Computed values

We ran r²SCAN on FeNb2Ta3 (space group Cmmm) (spin polarisation off) and found that its DOS near EF (about ±0.4 eV) is 0.885 states/eV per atom and its ΔE relative to the FM-initialized calculation is 171.4 meV per Fe atom. We ran MS2 on AlFe3SiGe (space group P4/nmm) and found that its DOS near EF (about ±0.4 eV) is 0.442 states/eV per atom. We ran r²SCAN on IrRuLaAsP (space group Imm2) and found that its DOS near EF (about ±0.4 eV) is 0.469 states/eV per atom and its total-energy difference E − E(ordered C2221) is -5.507 meV/atom. When Ag2MgTeSe4 (space group Imma) ((010) biaxial strain, ε = +1%) is calculated with PBEsol (remark: doubtful: the k-mesh, or the interpolation on it, may be too coarse), the DOS near EF (about ±0.4 eV) is 0.341 states/eV per atom. When La2YMn4Sn4 (space group Immm) is calculated with HSE06 (remark: not the ground state), the DOS near EF (about ±0.4 eV) is 0.493 states/eV per atom, the spin polarisation of the electronic states near the Fermi level is -66.13 % and the max. atomic spin moment ms is 4.095 Bohr magnetons. We ran HISS on Sc3CoAg2 (space group Cmmm) (+1.2% biaxial strain in the (001) plane) and found that its DOS near EF (about ±0.4 eV) is 0.510 states/eV per atom, its strain energy per atom is 1.721 meV/atom and its avg. in-plane stress (+ = tension) is 1.337 GPa. When Ga2In4N3As3 (space group P3m1) is calculated with TM, the DOS near EF (about ±0.4 eV) is 0.141 states/eV per atom. We ran rev-vdW-DF2 on Sn5S3Se6Te (space group P3m1) and found that its DOS near EF (about ±0.4 eV) is 0.182 states/eV per atom. We ran HSE06 on PbInSb (space group Cm) and found that its DOS near EF (about ±0.4 eV) is 0.408 states/eV per atom. We ran AM05 on Sn6Cu3Ag2Co (space group P3m1) and found that its DOS near EF (about ±0.4 eV) is 0.447 states/eV per atom. When PtTaTe5 (space group Cmcm) (+3% biaxial (010) strain at constant perpendicular cell length) is calculated with LDA, the DOS near EF (about ±0.4 eV) is 0.344 states/eV per atom. When PbSnPd6In4 (space group C2/m) is calculated with PBEsol, the DOS near EF (about ±0.4 eV) is 0.319 states/eV per atom. When Co4SiGe (space group Pmn21) (on the lattice of Ru4SiGe) is calculated with LDA, the DOS near EF (about ±0.4 eV) is 1.370 states/eV per atom, the spin polarisation of the electronic states near the Fermi level is -49.34 % and the max. atomic spin moment ms is 1.143 Bohr magnetons. We ran AM05 on Nb10Ta (space group C2/m) (external pressure of 5 GPa) and found that its DOS near EF (about ±0.4 eV) is 1.374 states/eV per atom. When YHf3N4 (space group P63/mmc) is calculated with BEEF-vdW, the DOS near EF (about ±0.4 eV) is 0.292 states/eV per atom. When Sn3PdP4 (space group Amm2) is calculated with BEEF-vdW, the DOS near EF (about ±0.4 eV) is 0.288 states/eV per atom.